{"compound": "CaSe2O6", "space_group": "P21/c", "method": "r2SCAN meta-GGA", "hole mass (at 16° from the normal to the bc plane) [m_e]": 2.2, "hole mass (along b) [m_e]": 3.8, "hole mass (at 16° from c) [m_e]": 7.7}
{"compound": "CoMnFeO4", "space_group": "P4122", "method": "r²SCAN+U", "hole mass (in the ab plane) [m_e]": 3.3, "hole mass (along c) [m_e]": 0.86}
{"compound": "Rb3CuMn2Cl9", "space_group": "C2/m", "method": "r²SCAN+U", "hole mass (at 3° from [10−1]) [m_e]": 0.76, "hole mass (at 17° from [101]) [m_e]": 2.6, "hole mass (along b) [m_e]": 4.8}
{"compound": "Ba3Sc2O5Te", "space_group": "P4/mmm", "method": "r2SCAN meta-GGA", "hole mass (in the ab plane) [m_e]": 0.53}
{"compound": "MnGaIrO6", "space_group": "C2/c", "method": "r²SCAN+U", "hole mass (at 24° from [10−1]) [m_e]": 0.88, "hole mass (along b) [m_e]": 2.3, "hole mass (at 4° from [101]) [m_e]": 3.0}
{"compound": "BiP3O9", "space_group": "C2221", "method": "r2SCAN meta-GGA", "hole mass (along a) [m_e]": 5.8, "hole mass (along b) [m_e]": 8.2, "hole mass (along c) [m_e]": 24}
{"compound": "K2Ir(NH3)Cl5", "space_group": "Pnma", "method": "r2SCAN meta-GGA", "hole mass (along b) [m_e]": 2.2, "hole mass (along a) [m_e]": 5.1, "hole mass (along c) [m_e]": 5.5}
{"compound": "KTh2V3O12", "space_group": "C2/c", "method": "r2SCAN meta-GGA", "hole mass (along b) [m_e]": 3.5, "hole mass (at 3° from c) [m_e]": 4.3, "hole mass (at 3° from the normal to the bc plane) [m_e]": 11}
{"compound": "Cs2Li2CeS4", "space_group": "C2/m", "method": "r²SCAN+rVV10", "hole mass (at 4° from a) [m_e]": 0.94, "hole mass (along b) [m_e]": 1.8, "hole mass (at 4° from the normal to the ab plane) [m_e]": 2.1}
{"compound": "MnNb4O12", "space_group": "P1", "method": "r²SCAN+U", "hole mass (at 4° from a) [m_e]": 3.1, "hole mass (at 7° from b) [m_e]": 7.7, "hole mass (at 6° from the normal to the ab plane) [m_e]": 26}
{"compound": "LiCaLaS3", "space_group": "Pnma", "method": "r2SCAN meta-GGA", "hole mass (along c) [m_e]": 0.71, "hole mass (along a) [m_e]": 0.99, "hole mass (along b) [m_e]": 3.0}
{"compound": "SiTe", "space_group": "Cm", "method": "r²SCAN+rVV10", "hole mass (at 8° from c) [m_e]": 0.20, "hole mass (at 8° from the normal to the bc plane) [m_e]": 1.1, "hole mass (along b) [m_e]": 3.8}
{"compound": "CaAsSe3", "space_group": "P1", "method": "r²SCAN+rVV10", "hole mass (at 14° from [1−11]) [m_e]": 0.69, "hole mass (at 7° from [011]) [m_e]": 0.91, "hole mass (at 2° from [110]) [m_e]": 3.9}
{"compound": "Sr3VN3", "space_group": "Cmcm", "method": "r2SCAN meta-GGA", "hole mass (along c) [m_e]": 1.1}
{"compound": "Ba2MnSe2F2", "space_group": "P-4m2", "method": "r2SCAN meta-GGA", "hole mass (in the ab plane) [m_e]": 2.4}
{"compound": "La2PaPuN6", "space_group": "P2_1/c", "method": "r2SCAN meta-GGA", "hole mass (at 11° from a) [m_e]": 1.2, "hole mass (at 11° from the normal to the ab plane) [m_e]": 1.7, "hole mass (along b) [m_e]": 2.1}
{"compound": "Rb3FeO3", "space_group": "C2/m", "method": "r²SCAN+U", "hole mass (along b) [m_e]": 7.9, "hole mass (at 12° from [101]) [m_e]": 13, "hole mass (at 7° from [10−1]) [m_e]": 40}
{"compound": "Rb5LaO4", "space_group": "Pmmn", "method": "r²SCAN+rVV10", "hole mass (along c) [m_e]": 2.8, "hole mass (along a) [m_e]": 4.0, "hole mass (along b) [m_e]": 4.7}
{"compound": "C19H17NS2", "space_group": "P-1", "method": "r²SCAN+rVV10", "hole mass (at 17° from the normal to the ac plane) [m_e]": 3.5, "hole mass (along [10−1]) [m_e]": 25, "hole mass (at 20° from [101]) [m_e]": 30}
{"compound": "RbSb3Se5", "space_group": "Pnma", "method": "r²SCAN+rVV10", "hole mass (along c) [m_e]": 0.99, "hole mass (along b) [m_e]": 1.1, "hole mass (along a) [m_e]": 4.7}
{"compound": "CaMg2N2", "space_group": "P-3m1", "method": "r2SCAN meta-GGA", "hole mass (in the ab plane) [m_e]": 2.0, "hole mass (along c) [m_e]": 0.68}
{"compound": "KLi2Pu2O7", "space_group": "C2/m", "method": "r2SCAN meta-GGA", "hole mass (along b) [m_e]": 1.7, "hole mass (along c) [m_e]": 7.1}
{"compound": "NaLiSnF6", "space_group": "P-31c", "method": "r2SCAN meta-GGA", "hole mass (in the ab plane) [m_e]": 34, "hole mass (along c) [m_e]": 19}
{"compound": "Cd(SH)2", "space_group": "P-1", "method": "r²SCAN+rVV10", "hole mass (at 14° from the normal to the ab plane) [m_e]": 0.44, "hole mass (at 17° from a) [m_e]": 1.4, "hole mass (at 11° from [110]) [m_e]": 3.3}
{"compound": "Sr3HgPtO6", "space_group": "R-3c", "method": "r2SCAN meta-GGA", "hole mass (in the ab plane) [m_e]": 3.5, "hole mass (along c) [m_e]": 0.97}
{"compound": "SrBeHf2N4", "space_group": "Cmcm", "method": "r2SCAN meta-GGA", "hole mass (along a) [m_e]": 0.37, "hole mass (along c) [m_e]": 0.85, "hole mass (along b) [m_e]": 1.3}
{"compound": "C18H4Cl4N4S4", "space_group": "P-1", "method": "r²SCAN+rVV10", "hole mass (at 9° from [011]) [m_e]": 0.47, "hole mass (at 22° from the normal to the bc plane) [m_e]": 3.2, "hole mass (at 25° from [1−10]) [m_e]": 7.4}
{"compound": "SrSb2O4", "space_group": "C2/m", "method": "r²SCAN+rVV10", "hole mass (along b) [m_e]": 0.81, "hole mass (at 3° from c) [m_e]": 2.8, "hole mass (at 3° from the normal to the bc plane) [m_e]": 8.6}
{"compound": "YPdF5", "space_group": "P-1", "method": "r2SCAN meta-GGA", "hole mass (at 10° from the normal to the bc plane) [m_e]": 6.5, "hole mass (at 16° from b) [m_e]": 21}
{"compound": "C18H21N", "space_group": "P-1", "method": "r²SCAN+rVV10", "hole mass (at 2° from b) [m_e]": 3.1, "hole mass (at 7° from a) [m_e]": 34, "hole mass (at 6° from the normal to the ab plane) [m_e]": 49}
{"compound": "Na4MgGe2Se6", "space_group": "C2", "method": "r2SCAN meta-GGA", "hole mass (normal to the bc plane) [m_e]": 1.1, "hole mass (along b) [m_e]": 2.1, "hole mass (along c) [m_e]": 7.8}
{"compound": "BaZrBr6", "space_group": "C2/m", "method": "r²SCAN+rVV10", "hole mass (along b) [m_e]": 0.91, "hole mass (at 18° from the normal to the ab plane) [m_e]": 3.3, "hole mass (at 18° from a) [m_e]": 6.3}